elementary step RhCl(PF₃)₂* → RhCl(PF₃)* + PF₃* over Rh(211) in the presence of 7.9 preadsorbed NH species per nm², lateral cell area: 1.78 nm²
functional: harmonic transition-state theory on RPBE//rev-vdW-DF2
remark: an adsorbed state may be short-lived; it may split as it lands; the saddle has no imaginary mode on a rigid slab; may be too fast, as any rise to the separated fragments isn't counted
log10 of the forward rate constant in s⁻¹ (200 °C): -0.1
log10 of the forward rate constant in s⁻¹ (300 °C): 1.9
log10 of the forward rate constant in s⁻¹ (400 °C): 3.3

CH₃CH₂OH* dissociation to CH₃CH₂O* + H* on O/Mo(110) with 10.7 O atoms/nm², lateral cell area: 1.12 nm²
functional: harmonic transition-state theory on r²SCAN+rVV10//rev-vdW-DF2
remark: the same calculation in rev-vdW-DF2 missed its lab check on clean surfaces' barriers; the layer has a lower arrangement that the search missed
log10 of the forward rate constant in s⁻¹ (200 °C): 6.5
log10 of the forward rate constant in s⁻¹ (300 °C): 7.6
log10 of the forward rate constant in s⁻¹ (400 °C): 8.4

the reaction Ru(acac)2(CO)2* → Ru(acac)(CO)2* + acac* on Ru(10-15) precovered with 8.9 H per nm², 1.69 nm² cell, acac: acetylacetonate
functional: harmonic transition-state theory on rev-vdW-DF2
remark: this method missed its lab check on clean surfaces' barriers; the barrier may be too high, as the path starts above the reactants' lowest state; DFT didn't follow the whole path; may be too fast, as any rise to the separated fragments isn't counted
log10 of the forward rate constant in s⁻¹ (200 °C): 7.2
log10 of the forward rate constant in s⁻¹ (300 °C): 8.1
log10 of the forward rate constant in s⁻¹ (400 °C): 8.8

the reaction CH3CH2C(O)CHCCCH* + O* → CH2CH2C(O)CHCCCH* + OH* on Ir(100)
functional: harmonic transition-state theory on rev-vdW-DF2
remark: this method missed its lab check on barriers; a lower path, on which other bonds change too, may exist
log10 of the forward rate constant in s⁻¹ (200 °C, per site at unit coverages): -0.2
log10 of the forward rate constant in s⁻¹ (300 °C, per site at unit coverages): 2.0
log10 of the forward rate constant in s⁻¹ (400 °C, per site at unit coverages): 3.6
log10 of the backward rate constant in s⁻¹ (300 °C, per site at unit coverages): -0.9